Computed values

Y2HfO5 (space group No. 62)
functional: r²SCAN
magnetic moment per atom: 0.00 μB/atom

rock salt ErAs
functional: r²SCAN
mass density: 8.48 g/cc
E_hull (compound itself excluded from the hull): -471 meV atom⁻¹
electronic density of states at the Fermi level N(E_F): 0.08 per eV per atom